Calculations on Ti3GaC in P4/mbm with r2SCAN yield a mean Bader basin volume V_Bader of Ti of 10.9 Å3, a mean Bader basin volume V_Bader of Ga of 24.9 Å3 and a mean Bader basin volume V_Bader of C of 13.6 Å3.

With r2SCAN, we obtain for ScAgSb2 in P4/nmm a mean Bader basin volume V_Bader of Sc of 12.8 Å3, a mean Bader basin volume V_Bader of Ag of 19.9 Å3 and a mean Bader basin volume V_Bader of Sb of 29.3 Å3.

Calculations on MgRh2Pt in Imma, #74 with r2SCAN yield a mean Bader basin volume V_Bader of Mg of 5.0 Å3, a mean Bader basin volume V_Bader of Rh of 16.4 Å3 and a mean Bader basin volume V_Bader of Pt of 20.1 Å3.

With r2SCAN, we obtain for Zr5TiRh6 in C2/m, #12 a mean Bader basin volume V_Bader of Zr of 13.7 Å3, a mean Bader basin volume V_Bader of Ti of 9.4 Å3 and a mean Bader basin volume V_Bader of Rh of 22.0 Å3.

With r2SCAN, we obtain for ZrTiAl in P63/mmc, #194 a mean Bader basin volume V_Bader of Zr of 17.9 Å3, a mean Bader basin volume V_Bader of Ti of 14.5 Å3 and a mean Bader basin volume V_Bader of Al of 23.2 Å3.

Calculations on Mn2FeF6 in P42/mnm, #136 with r²SCAN+U yield a mean Bader basin volume V_Bader of Mn of 10.1 Å3, a mean Bader basin volume V_Bader of Fe of 9.9 Å3 and a mean Bader basin volume V_Bader of F of 14.3 Å3.

With r²SCAN+rVV10, we obtain for CsEuS2 in P63/mmc, #194 a mean Bader basin volume V_Bader of Cs of 36.5 Å3, a mean Bader basin volume V_Bader of Eu of 18.2 Å3 and a mean Bader basin volume V_Bader of S of 33.1 Å3.

Calculations on ScRh2Sn in P4/mmm, #123 with r2SCAN yield a mean Bader basin volume V_Bader of Sc of 9.8 Å3, a mean Bader basin volume V_Bader of Rh of 19.4 Å3 and a mean Bader basin volume V_Bader of Sn of 17.3 Å3.

With r2SCAN, we obtain for Ca4YPd5 in P4/mmm, #123 a mean Bader basin volume V_Bader of Ca of 13.6 Å3, a mean Bader basin volume V_Bader of Y of 15.1 Å3 and a mean Bader basin volume V_Bader of Pd of 29.2 Å3.

With r²SCAN+rVV10, we obtain for Rb3TlS3 in C2/m, #12 a mean Bader basin volume V_Bader of Rb of 29.5 Å3, a mean Bader basin volume V_Bader of Tl of 24.3 Å3 and a mean Bader basin volume V_Bader of S of 39.3 Å3.

With r2SCAN, we obtain for Au4Zn3 in Im-3m, #229 a mean Bader basin volume V_Bader of Au of 21.3 Å3 and a mean Bader basin volume V_Bader of Zn of 11.1 Å3.

With r2SCAN, we obtain for TlCaHfF7 in Cmcm, #63 a mean Bader basin volume V_Bader of Tl of 31.3 Å3, a mean Bader basin volume V_Bader of Ca of 11.3 Å3, a mean Bader basin volume V_Bader of Hf of 9.4 Å3 and a mean Bader basin volume V_Bader of F of 15.5 Å3.

Calculations on Tl2TcI4Br2 in C2/m, #12 with r²SCAN+rVV10 yield a mean Bader basin volume V_Bader of Tl of 32.0 Å3, a mean Bader basin volume V_Bader of Tc of 15.0 Å3, a mean Bader basin volume V_Bader of I of 40.9 Å3 and a mean Bader basin volume V_Bader of Br of 33.0 Å3.

Calculations on Cu3Ta7O19 in P63/m with r2SCAN yield a mean Bader basin volume V_Bader of Cu of 14.7 Å3, a mean Bader basin volume V_Bader of Ta of 8.9 Å3 and a mean Bader basin volume V_Bader of O of 12.3 Å3.

Calculations on MgAl2Si6O16 in P1 with r2SCAN yield a mean Bader basin volume V_Bader of Mg of 5.6 Å3, a mean Bader basin volume V_Bader of Al of 3.5 Å3, a mean Bader basin volume V_Bader of Si of 2.8 Å3 and a mean Bader basin volume V_Bader of O of 19.1 Å3.

With r2SCAN, we obtain for ZrRh3Al2 in P4/mmm, #123 a mean Bader basin volume V_Bader of Zr of 13.3 Å3, a mean Bader basin volume V_Bader of Rh of 21.3 Å3 and a mean Bader basin volume V_Bader of Al of 5.3 Å3.

Calculations on SrAg2Ga3 in Cmcm, #63 with r2SCAN yield a mean Bader basin volume V_Bader of Sr of 20.7 Å3, a mean Bader basin volume V_Bader of Ag of 21.4 Å3 and a mean Bader basin volume V_Bader of Ga of 20.7 Å3.

With r2SCAN, we obtain for LiGdS2 in R-3m, #166 a mean Bader basin volume V_Bader of Li of 4.0 Å3, a mean Bader basin volume V_Bader of Gd of 16.3 Å3 and a mean Bader basin volume V_Bader of S of 31.7 Å3.

With r2SCAN, we obtain for YZn11 in I41/amd a mean Bader basin volume V_Bader of Y of 16.9 Å3 and a mean Bader basin volume V_Bader of Zn of 15.1 Å3.

With r2SCAN, we obtain for V4W4Mo in I4/mmm, #139 a mean Bader basin volume V_Bader of V of 11.6 Å3, a mean Bader basin volume V_Bader of W of 17.7 Å3 and a mean Bader basin volume V_Bader of Mo of 15.0 Å3.

Calculations on La6AuTe5 in C2/m, #12 with r²SCAN+rVV10 yield a mean Bader basin volume V_Bader of La of 24.4 Å3, a mean Bader basin volume V_Bader of Au of 40.5 Å3 and a mean Bader basin volume V_Bader of Te of 42.4 Å3.

With r2SCAN, we obtain for CaMgZn2Al in I-4m2, #119 a mean Bader basin volume V_Bader of Ca of 15.2 Å3, a mean Bader basin volume V_Bader of Mg of 7.5 Å3, a mean Bader basin volume V_Bader of Zn of 29.0 Å3 and a mean Bader basin volume V_Bader of Al of 22.3 Å3.

Calculations on La5Ge2As in I4/mcm with r2SCAN yield a mean Bader basin volume V_Bader of La of 26.9 Å3, a mean Bader basin volume V_Bader of Ge of 30.1 Å3 and a mean Bader basin volume V_Bader of As of 35.0 Å3.

Calculations on RbVO(PO4) in P212121, #19 with r²SCAN+U yield a mean Bader basin volume V_Bader of Rb of 25.7 Å3, a mean Bader basin volume V_Bader of V of 8.3 Å3, a mean Bader basin volume V_Bader of P of 2.9 Å3 and a mean Bader basin volume V_Bader of O of 17.4 Å3.